Computed values

Crystal  Space group  System  Functional  Theoretical energy band gap [eV]
Ga₂NAs  R3m, rhombohedral  +1.6% biaxial strain in the (0001) plane  rSCAN  0.00